First-principles data

At the PBEsol level, a Cr3WV2(100) slab [Cmmm] (thickness t = 4.1 Å) shows a computed electronic band gap of 0.0 eV.

According to PBEsol, Sc2Cu2Sn [Cmmm] has a computed electronic band gap of 0.0 eV.